Computed values

According to DFT-r2SCAN, tetragonal NbZrC2 (P4/mmm) has a density of states within about 0.2 eV of the Fermi level of 0.288 states/eV per atom and a mean Fermi velocity of 7.238 10⁵ m/s.

At the DFT-PBEsol level, rhombohedral V3MoO6 (R3) (on the lattice of Nb3MoO6) (remark: doubtful) shows a density of states within about 0.2 eV of the Fermi level of 0.351 states/eV per atom, a spin polarisation near the Fermi level of 51.33 % and a largest spin moment on one atom of 1.319 μB.

At the DFT-r2SCAN level, MoWO5 (Amm2) shows a density of states within about 0.2 eV of the Fermi level of 0.302 states/eV per atom.

According to r²SCAN+rVV10, 1T-PtSe2 (P-3m1) (+1.5% shear strain between [1-100] and [0001]) has a density of states within about 0.2 eV of the Fermi level of 0.199 states/eV per atom.

At the PBE+D3(BJ) level, hexagonal HfReS2Se2 (P-6m2) (+1.2% biaxial strain in the (0001) plane) shows a density of states within about 0.2 eV of the Fermi level of 0.413 states/eV per atom.

At the rev-vdW-DF2 level, hexagonal CrN (P-6m2) (+1.12% shear strain between [1-100] and [11-20]) shows a density of states within about 0.2 eV of the Fermi level of 0.696 states/eV per atom, a mean Fermi velocity of 3.307 10⁵ m/s, an energy relative to the unstrained cell of 0.804 meV/atom and a shear stress of 2.883 GPa.

At the rev-vdW-DF2 level, monoclinic FeNiBr4 (C2/m) shows a density of states within about 0.2 eV of the Fermi level of 0.738 states/eV per atom, a spin polarisation near the Fermi level of -99.95 % and a largest spin moment on one atom of 3.489 μB.

According to DFT-PBEsol, orthorhombic RuVO4 (Cmmm) (+3% biaxial strain in the (001) plane) has a density of states within about 0.2 eV of the Fermi level of 0.513 states/eV per atom, an energy relative to the unstrained cell of 25.70 meV/atom and a mean in-plane stress, positive in tension of 13.88 GPa.

According to RPBE, Ag (remark: doubtful) has a density of states within about 0.2 eV of the Fermi level of 0.276 states/eV per atom.

At the LAK level, orthorhombic VWN2 (Imm2) shows a density of states within about 0.2 eV of the Fermi level of 0.528 states/eV per atom and a mean Fermi velocity of 3.841 10⁵ m/s.

According to LAK, Sn (Ia-3) has a density of states within about 0.2 eV of the Fermi level of 0.224 states/eV per atom and an energy relative to the diamond structure of 142.4 meV/atom.

At the RPBE level, Cd3PAs (Cmme) shows a density of states within about 0.2 eV of the Fermi level of 0.243 states/eV per atom.